When Mn_Al in normal spinel MgAl₂O₄ (1 in every 16 substituted) is calculated with TPSSh, the calculated widest gap near the Fermi level is 2.119 eV, the calculated gap between filled and empty levels is 1.923 eV, the net spin moment of the cell is 4 μB and the largest spin moment on one atom is 3.696 μB.

We ran PBEsol on a neutral B vacancy (site 1 of 4) in AlB2N3 (space group Pm) (48-atom cell) and found that its net spin moment of the cell is 1 μB and its largest spin moment on one atom is 0.487 μB.

We ran HSE06 on O substituting for N (site 3 of 6) in ScAl2B3N6 (space group Cm) (16.7% O) and found that its calculated widest gap near the Fermi level is 1.816 eV and its calculated gap between filled and empty levels is 0.000 eV.

When Mn substituting for Co (site 1 of 2) in Co4NiSi10 (space group I4/mmm) (25% Mn) is calculated with PBEsol, the density of states within about 0.4 eV of the Fermi level is 0.392 states/eV per atom, the spin polarisation near the Fermi level is -20.30 %, the net spin moment of the cell is 1.834 μB and the largest spin moment on one atom is 1.727 μB.

When a neutral Te vacancy (site 4 of 7) in Ge2Sb4STe7 (space group Cm) (42-atom cell, from the pure elements) is calculated with HSE06 (remark: doubtful: it includes the strain energy of another functional's geometry), the formation energy is 1.59 eV.

When neutral V_Te (site 1 of 2) in orthorhombic ordered Cd₀.₅Hg₀.₅Se₀.₂₅Te₀.₇₅ (space group Pmm2) (32-site supercell) is calculated with r2SCAN+D3(BJ), the calculated widest gap near the Fermi level is 0.853 eV and the calculated gap between filled and empty levels is 0.853 eV.

When a thin (0001)-oriented layer of Rh₂Pd₃ (parent-cubic {111} orientation, with a thickness of about 11 Å) is calculated with HSE06, the density of states within about 0.2 eV of the Fermi level is 1.284 states/eV per atom.

When neutral V_In (next to 9 In and 3 Mg) in rhombohedral Mg₂In₃ (space group R3̄m) (35-site supercell) is calculated with PBEsol (remark: doubtful: it relaxed to a cell whose proportions differ from the given one's by over 8%), the density of states within about 0.4 eV of the Fermi level is 0.405 states/eV per atom.

We ran r2SCAN on neutral Pd_Ga in tetragonal ZrPd₆Ga (space group P4/mmm) (32-site supercell) and found that its mean outward shift of the defect site's first shell of neighbours is 0.025 Å and its largest shift of a host atom is 0.031 Å.

We ran r2SCAN on the (101) tetragonal Lu₂Au₂Sn surface (space group P4₂/mnm) (slab thickness = 10.5 Å) and found that its density of states within about 0.2 eV of the Fermi level is 0.472 states/eV per atom.

When the (110) tetragonal CrRh surface (space group P4/mmm) (slab thickness = 5.5 Å) is calculated with PBEsol (remark: doubtful), the net magnetic moment is 0.54 μB/atom.

Measurements on undoped Cu3V2O8 (phase not stated) find a band gap of 2.28 eV (hydrothermal synthesis with PVP). We ran r2SCAN+rVV10 on W_V in β-Cu₃V₂O₈ (1 in every 4 substituted) (remark: not the ground state) and found that its calculated widest gap near the Fermi level is 0.912 eV and its calculated gap between filled and empty levels is 0.000 eV.

We ran r2SCAN+rVV10 on tetragonal LaCoNiP₂ (space group I4̄m2) and found that its density of states within about 0.2 eV of the Fermi level is 0.419 states/eV per atom, its spin polarisation near the Fermi level is 10.17 % and its largest spin moment on one atom is 1.211 μB.

We ran LDA on orthorhombic ordered Hf₀.₅Zr₀.₅IrSn (space group Pmn2₁) (remark: doubtful: it includes the strain energy of another functional's geometry) and found that its energy of mixing from HfIrSn and ZrIrSn in the Pnma structure is 0.321 meV/atom.

When a nanosheet of hexagonal NiCl₂ (space group P6₃mc) (2 layers thick) is calculated with HISS, the net magnetic moment is 0.67 μB/atom.

When Mg_In in tetragonal Sc₃Zn₂In (space group P4/mmm) (11.1% Mg substitution) is calculated with r2SCAN+D3(BJ), the density of states within about 0.4 eV of the Fermi level is 0.654 states/eV per atom.

We ran HSE06 on the (100) tetragonal NiIn₃ surface (space group P4₂/mnm) (slab thickness = 16.9 Å) and found that its density of states within about 0.2 eV of the Fermi level is 0.365 states/eV per atom.

We ran HSE06 on the (010) monoclinic SrYAuSe₃ surface (space group P2₁/m) (slab thickness = 6.1 Å) and found that its mean distance to the nearest neighbour is 2.683 Å, its distance between the film's outermost nuclei is 5.279 Å and its shortest distance between two atoms is 2.490 Å.

We ran PBEsol on orthorhombic SnGe₂ (space group Cmcm) and found that its volume is 26.5 Å³/atom.

When the (112̄0) trigonal Cu₂Al surface (space group P3̄m1) (slab thickness = 8.2 Å) is calculated with r2SCAN, the mean distance to the nearest neighbour is 2.477 Å, the distance between the film's outermost nuclei is 6.497 Å and the shortest distance between two atoms is 2.462 Å.

When Si_P (site 4 of 4) in trigonal In₃Al₃P₄As₂ (space group P3m1) (1 in every 12 substituted) is calculated with r2SCAN (remark: doubtful), the net spin moment of the cell is 0.204 μB and the largest spin moment on one atom is 0.019 μB.

When Pb_Cr in rhombohedral MgCr₃VS₈ (space group R3m) (1 in every 6 substituted) is calculated with TM (remark: doubtful: the moment doesn't fit the electron count, so bands are partly filled on this k-mesh), the net spin moment of the cell is 15.78 μB and the largest spin moment on one atom is 2.847 μB.

We ran r2SCAN on the (101̄0) trigonal Au₇Ag₂ surface (space group P3̄1m) (slab thickness = 8.6 Å) (remark: doubtful) and found that its density of states within about 0.2 eV of the Fermi level is 0.204 states/eV per atom.

We ran HSE06 on the (010) orthorhombic ordered AgCl₀.₅Br₀.₅ surface (space group Fmm2) (slab thickness = 11.8 Å) and found that its ionization energy is 7.01 eV.